Simulation summary

Q: What does transition-state theory on ωB97M-V//r²SCAN+rVV10 give for the reaction Ga(CH3)3(g) → Ga(CH3)2* + CH3* (dissociative adsorption; Ga(CH3)2 goes to the P atom and CH3 to the In atom) at two bonded surface atoms (bare In and bare P) on clean InP(111)A-2×2 (1.80 nm² cell) (remark: r2SCAN+rVV10 missed its lab check on barriers)?
A: The log10 of the rate of crossing the barrier in s⁻¹ (from the gas at 1 Torr, per free site, 400 °C) is 3.5, the log10 of the rate of crossing the barrier in s⁻¹ (from the gas at 1 Torr, per free site, 550 °C) is 2.8, the log10 of the rate of crossing the barrier in s⁻¹ (from the gas at 1 Torr, per free site, 700 °C) is 2.3, the log10 of the rate constant of crossing the barrier in s⁻¹ (from the adsorbed state, 400 °C) is 10.2, the log10 of the rate constant of crossing the barrier in s⁻¹ (from the adsorbed state, 550 °C) is 10.5 and the log10 of the rate constant of crossing the barrier in s⁻¹ (from the adsorbed state, 700 °C) is 10.6.

Q: What does r²SCAN+rVV10 give for a surface Al atom (bonded to 5 O; 1.4 Å below the adsorbate-free surface's top heavy atom) beside intact adsorbed NbCl5 on hydroxylated (0001) surface of α-Al2O3 with a bridging OH density of 15.3 nm⁻² (surface coverage 0.73 nm⁻²) (remark: a bond of the surface opens)?
A: The shortest bond length Al-O is 1.78 Å and the longest bond length Al-O is 1.91 Å.

Q: What does optB86b-vdW on r²SCAN geometries give for Ag migration by the vacancy mechanism in NbSi2 (P6222) (on Nb's site, paired with a vacancy of Nb, rich limits set by the pure elements or spontaneous vacancies, ignoring other compounds) (remark: the same calculation in r2SCAN missed its lab check; an upper bound; diffusion in real samples may be far faster)?
A: The activation energy of diffusion with equilibrium vacancies (Nb-rich) is 8.10 eV and the activation energy of diffusion with equilibrium vacancies (Si-rich) is 6.51 eV.

Q: What does HSE06 give for the Si–F complex (SiHf–FO) in zircon-type HfSiO4 (lowest formation energy configuration for each q) (remark: not checked against measurements)?
A: The lowest principal value of the elastic dipole (positive if it expands the crystal) (charge +1, Fermi level at the valence band top) is -20.8 eV, the middle principal value of the elastic dipole (positive if it expands the crystal) (charge +1, Fermi level at the valence band top) is -7.3 eV and the highest principal value of the elastic dipole (positive if it expands the crystal) (charge +1, Fermi level at the valence band top) is 8.3 eV.